Computed values

Formula & Space group & Functional & Result \\
\hline
tetragonal Pb$_2$SnTiO$_6$ & P4mm, no. 99 & PBE & mass density 8.125 g/cm^3; avg. NN distance r$_{NN}$ 2.066 angstrom; a-axis length 5.669 angstrom; c 4.305 angstrom; average distance from the Pb site to its 12 nearest neighbors 2.937 angstrom \\
TaVC2 & P-6m2 & PBEsol & mass density 9.021 g/cm^3; avg. NN distance r$_{NN}$ 2.068 angstrom; a-axis length 3.581 angstrom; c 4.240 angstrom; average distance from the V site to its 5 nearest neighbors 2.089 angstrom \\